Simulation summary

formula; case; theory; remark; lower bound on log₁₀(r_CoSi2(111)/r_SiO2) at 150 °C; lower bound on log₁₀(r_CoSi2(111)/r_SiO2) at 250 °C; lower bound on log₁₀(r_CoSi2(111)/r_SiO2) at 350 °C; upper bound on log10(r_CoSi2(111)/r_SiO2) at 150 °C; upper bound on log10(r_CoSi2(111)/r_SiO2) at 250 °C; upper bound on log10(r_CoSi2(111)/r_SiO2) at 350 °C
bare CoSi2(111), ending in a Si-Co-Si trilayer versus amorphous SiO2 with 4.1 OH per nm²; initial uptake of HfCl4 with no inhibitor, precursor at 10 Pa; transition-state theory on r2SCAN+rVV10 (no better than guessing on published processes); "this method missed its lab check on sticking probabilities; first steps on ideal surfaces, not a film's selectivity; one patch of a glass that a learned potential made; the limits are for a further step that takes 1 s or no time; the slab has a lower form; this approach missed its lab check on selectivity; uptake on CoSi2(111) may be too high"; -3.3; -5.9; -7.6; 0.0; 0.0; 0.0